HgIn4As4Se(11-20) in R3m was studied in r²SCAN+rVV10, where its specific surface energy equals 0.61 J m⁻². Within r2SCAN, Ir3Pt5P3(0001) in R3m is found to have a specific surface energy of 1.63 J m⁻².